hexagonal ZrB2 (space group P6/mmm, No. 191), vacancy-mediated Na diffusion, occupying the Zr lattice site, associated with a missing Zr atom
functional: PBEsol on r2SCAN geometries
remark: not checked against measurements; may not be converged with the cell's size; a lower, disordered structure isn't counted
solute-vacancy binding energy (positive if they attract): -0.48 eV

Mo3Si (space group Pm-3n), Os migration by the vacancy mechanism, on Mo's site, paired with a vacancy of Mo
functional: optB86b-vdW on r2SCAN geometries
remark: not checked against measurements
solute-vacancy binding energy (positive if they attract): 0.47 eV

hexagonal Ti5Si3 (space group P63/mcm, No. 193), vacancy-mediated Ga diffusion, occupying the Ti lattice site, associated with a missing Ti atom
functional: r2SCAN
remark: not checked against measurements
solute-vacancy binding energy (positive if they attract): 0.22 eV

cubic Mo3Al (space group Pm-3n, No. 223), vacancy-mediated Cr diffusion, occupying the Mo lattice site, associated with a missing Mo atom
functional: r2SCAN
remark: not checked against measurements
solute-vacancy binding energy (positive if they attract): 0.09 eV

tetragonal TiAl3 (space group I4/mmm, No. 139), vacancy-mediated Be diffusion, occupying the Al lattice site, associated with a missing Al atom
functional: optB86b-vdW on r2SCAN geometries
remark: not checked against measurements; the host rearranges differently round the pair and the lone vacancy; in the lowest pair an atom of Ti has filled the Al vacancy and left its own site empty
solute-vacancy binding energy (positive if they attract): 0.16 eV

cubic OsAl (space group Pm-3m, No. 221), vacancy-mediated W diffusion, from substitutional W on the Os sublattice plus an Os vacancy, the most stable pair having W on an Al site
functional: optB86b-vdW on r2SCAN geometries
remark: not checked against measurements; may not be converged with the cell's size; the host rearranges differently round the pair and the lone vacancy
solute-vacancy binding energy (positive if they attract): 0.80 eV

tetragonal Ru2Al3 (space group I4/mmm, No. 139), vacancy-mediated Cu diffusion, occupying the Al lattice site, associated with a missing Al atom
functional: RPBE on r2SCAN geometries
remark: not checked against measurements
solute-vacancy binding energy (positive if they attract): -0.01 eV

cubic NiAl (space group Pm-3m, No. 221), vacancy-mediated Ir diffusion, from substitutional Ir on the Al sublattice plus an Al vacancy, the most stable pair having Ir on an Ni site
functional: r2SCAN
remark: not checked against measurements; a lower, disordered structure isn't counted
solute-vacancy binding energy (positive if they attract): 0.38 eV

TiSi2 (space group Cmcm), Mg migration by the vacancy mechanism, on Si's site, paired with a vacancy of Si, axes a < c < b
functional: RPBE on r2SCAN geometries
remark: not checked against measurements
solute-vacancy binding energy (positive if they attract): -0.02 eV

cubic HfC (space group Fm-3m, No. 225), vacancy-mediated Na diffusion, occupying the Hf lattice site, associated with a missing Hf atom
functional: r2SCAN
remark: not checked against measurements
solute-vacancy binding energy (positive if they attract): 2.40 eV

hexagonal Ti2AlC (space group P63/mmc, No. 194), vacancy-mediated Ga diffusion, occupying the Al lattice site, associated with a missing Al atom
functional: r2SCAN
remark: not checked against measurements
solute-vacancy binding energy (positive if they attract): 0.08 eV

cubic NiSi2 (space group Fm-3m, No. 225), vacancy-mediated Be diffusion, occupying the Si lattice site, associated with a missing Si atom
functional: RPBE on r2SCAN geometries
remark: not checked against measurements
solute-vacancy binding energy (positive if they attract): -0.16 eV

tetragonal Ti2N (space group P42/mnm, No. 136), vacancy-mediated La diffusion, occupying the Ti lattice site, associated with a missing Ti atom
functional: PBEsol on r2SCAN geometries
remark: not checked against measurements; the host rearranges differently round the pair and the lone vacancy
solute-vacancy binding energy (positive if they attract): 1.98 eV

tetragonal NbAl3 (space group I4/mmm, No. 139), vacancy-mediated In diffusion, occupying the Al lattice site, associated with a missing Al atom
functional: RPBE on r2SCAN geometries
remark: not checked against measurements
solute-vacancy binding energy (positive if they attract): 0.16 eV

MoSi2 (space group I4/mmm), Ga migration by the vacancy mechanism, on Si's site, paired with a vacancy of Si
functional: RPBE on r2SCAN geometries
remark: not checked against measurements; may not be converged with the cell's size
solute-vacancy binding energy (positive if they attract): -0.09 eV

hexagonal Ti (space group P63/mmc, No. 194), vacancy-mediated Os diffusion, occupying the Ti lattice site, associated with a missing Ti atom
functional: optB86b-vdW on r2SCAN geometries
remark: not checked against measurements
solute-vacancy binding energy (positive if they attract): 0.30 eV

cubic AuAl2 (space group Fm-3m, No. 225), vacancy-mediated Ru diffusion, occupying the Al lattice site, associated with a missing Al atom
functional: RPBE on r2SCAN geometries
remark: not checked against measurements
solute-vacancy binding energy (positive if they attract): 1.68 eV

cubic RhAl (space group Pm-3m, No. 221), vacancy-mediated Sc diffusion, occupying the Al lattice site, associated with a missing Al atom
functional: r2SCAN
remark: not checked against measurements
solute-vacancy binding energy (positive if they attract): 0.03 eV

orthorhombic TiSi (space group Pnma, No. 62), vacancy-mediated Co diffusion, Ti-site substitution plus Ti vacancy, b < c < a cell convention
functional: RPBE on r2SCAN geometries
remark: not checked against measurements
solute-vacancy binding energy (positive if they attract): 0.38 eV

hexagonal WC (space group P-6m2, No. 187), vacancy-mediated Ta diffusion, occupying the W lattice site, associated with a missing W atom
functional: RPBE on r2SCAN geometries
remark: not checked against measurements
solute-vacancy binding energy (positive if they attract): 0.27 eV

hexagonal VN (space group P-6m2, No. 187), vacancy-mediated Au diffusion, occupying the V lattice site, associated with a missing V atom
functional: r2SCAN
remark: not checked against measurements; a structure wasn't relaxed in its final electronic state
solute-vacancy binding energy (positive if they attract): 0.89 eV

cubic PtAl2 (space group Fm-3m, No. 225), vacancy-mediated Si diffusion, occupying the Al lattice site, associated with a missing Al atom
functional: RPBE on r2SCAN geometries
remark: not checked against measurements
solute-vacancy binding energy (positive if they attract): 0.11 eV

hexagonal Ti3SiC2 (space group P63/mmc, No. 194), vacancy-mediated Sb diffusion, occupying the Si lattice site, associated with a missing Si atom
functional: r2SCAN
remark: not checked against measurements
solute-vacancy binding energy (positive if they attract): 0.09 eV

cubic TiC (space group Fm-3m, No. 225), vacancy-mediated Sc diffusion, occupying the Ti lattice site, associated with a missing Ti atom
functional: optB86b-vdW on r2SCAN geometries
remark: not checked against measurements
solute-vacancy binding energy (positive if they attract): 0.41 eV